Simulation summary

Calculations on Ra2MgF6 (space group I4/mmm) with HSE06 yield a calculated minimum direct energy gap of 8.555 eV.
With HSE06@PBE, we obtain for ordered SnS$_{1.5}$Se$_{0.5}$ (space group Cm) a calculated minimum direct energy gap of 1.988 eV.
With r2SCAN, we obtain for the (11$\bar{2}$0) CdInPSe surface (space group R3m) (10.5 Å thick) a calculated minimum direct energy gap of 1.539 eV.
Calculations on the (001) Ba$_2$MgO$_3$ surface (space group C2/c) (18.7 Å thick) with HSE06 yield a calculated minimum direct energy gap of 3.877 eV.
Calculations on a 2D form of SbSeCl (space group P2$_1$/m) (2-layer-thick film) with GW (G0W0 from PBE) yield a calculated minimum direct energy gap of 2.197 eV.
Calculations on YAgS$_2$ (space group P2/m) with HISS yield a calculated minimum direct energy gap of 3.500 eV.
With HSE12s, we obtain for a (11-20) film of In4P3Sb (about 11 Å thick ({110} on the underlying cubic axes)) a calculated minimum direct energy gap of 1.381 eV.
With HSEsol, we obtain for the (100) Ba$_2$HgSb$_2$ surface (space group Cmc2$_1$) (7.3 Å thick) a calculated minimum direct energy gap of 1.053 eV.
With HSE06, we obtain for the (11$\bar{2}$0) ZnTe surface (space group P6$_4$22) (7.1 Å thick) a calculated minimum direct energy gap of 1.327 eV. As measured, bulk ZnTe (F-43m) has a band gap of 2.3 eV (bulk).
With r2SCAN, we obtain for the (010) Pb$_3$SSe$_2$ surface (space group P2$_1$/m) (4.3 Å thick) a calculated minimum direct energy gap of 2.048 eV.
With HISS+SOC, we obtain for the (110) Ba$_4$P$_2$O surface (space group Cmce) (16.2 Å thick) a calculated minimum direct energy gap of 1.665 eV.
With mBEEF, we obtain for In$_3$B$_2$PAs$_4$ (space group Imm2) (remark: doubtful: the gap is so narrow that the bands may be crossed or inverted) a calculated minimum direct energy gap of 0.029 eV.